At the SCAN+rVV10 level, Ti5Si [Cmmm, orthorhombic] shows a D(E) averaged from about 0.4 eV below to about 0.4 eV above E_F of 1.178 states/eV per atom.
According to HSE06, Cd3MgBa4 [Im-3m, cubic] has a D(E) averaged from about 0.4 eV below to about 0.4 eV above E_F of 0.787 states/eV per atom, an arithmetic mean of the Voigt and Reuss shear moduli of 13.83 GPa, a polycrystalline Young's modulus (Hill) of 33.06 GPa, a highest Gamma-point phonon wavenumber of the calculated cell of 143.3 cm^-1, a BaMg–BaCd mixing energy (Pmma endmembers as reference) of 4.967 meV atom⁻¹ and a polycrystalline Poisson's ratio ν (Hill average) of 0.195.
According to r2SCAN+SOC, an arsenic dopant on an antimony site in Ti6CSb [R-3, rhombohedral] (1 in 4) has a D(E) averaged from about 0.4 eV below to about 0.4 eV above E_F of 0.714 states/eV per atom.
According to HSE06, the (11-20) surface of Zn2HgSe2Te [P3m1, trigonal] (8.4 Å film) has a calculated smallest valence-to-conduction band gap at the same k-point of 2.011 eV.
At the r2SCAN-L level, a germanium dopant on a phosphorus site (site 2 of 2) in In5P3As2 [C2/m, monoclinic] (1 in 9) (remark: doubtful: it includes the strain energy of another functional's geometry) shows a substitution energy E_sub of 0.8 eV.
At the r2SCAN+D3(BJ)-ATM+SOC level, the (11-20) surface of AuYSi [P63mc, hexagonal] (4.3 Å film) shows an IP of 4.3 eV.
According to PBEsol, Ga substituting for Zn in CdZnI4 [P-4m2] (1 in 4) (remark: doubtful) has a total spin moment m_s of the cell of 0.000 Bohr magnetons and a maximum spin magnetic moment on a single atom of 0.000 Bohr magnetons.
According to MACE-MPA-0 (machine-learned potential), a tin dopant on a carbon site (site 2 of 2) in 4H-silicon carbide (1 in 36) (remark: doubtful: the cell isn't fully relaxed) has a substitution energy E_sub of 6.8 eV.